Simulation summary

a Zn vacancy near the interface of amorphous HfO2 on amorphous InGaZn4O7, 2.2 Å into the amorphous InGaZn4O7 from interface 1 by HSE06 (remark: one site in one model; a metastable level; the defect moves or rebonds away from this site; includes a wider rearrangement of the stack; a lower state of another sort isn't counted; this method missed its lab check) → transition level above valence band of amorphous InGaZn4O7 (+1/0) 1.46 eV
an O vacancy with added H near the interface of amorphous Al2O3 on amorphous InGaZn4O7, 0.4 Å into the amorphous Al2O3 from interface 2 by r2SCAN (remark: one site in one model; one charge is only metastable; the passivant doesn't stay bonded at the defect; includes a wider rearrangement of the stack; an unsure charge correction; the same calculation in HSE06 missed its lab check) → transition level above valence band of amorphous InGaZn4O7 (+3/+1) 2.18 eV